Calculated properties

Crystal & System & Theory & Remark & Result \\
\hline
bare Ru(0001) surface & ordered monolayer of the sulfonic acid C8H18O3S (R-SO3H → RSO3* + ½ H2, R = octyl), areal density 3.17 nm⁻², 1-molecule supercell & BEEF-vdW on rev-vdW-DF2 geometries & not checked against measurements & reaction energy per molecule (from the uncoated surface and the gas, negative if favourable) -1.83 eV; work function of the uncoated surface 5.23 eV \\
Si(111) with a full monolayer of atomic H in atop positions & ordered monolayer of the alkene C14H12 (Si-H* + R-CH=CH2 → Si-CH2CH2R*, R = biphenyl-4-yl), areal density 3.91 nm⁻², 2-molecule supercell & r²SCAN+rVV10 on rev-vdW-DF2 geometries & not checked against measurements & reaction energy per molecule (from the uncoated surface and the gas, negative if favourable) -2.12 eV \\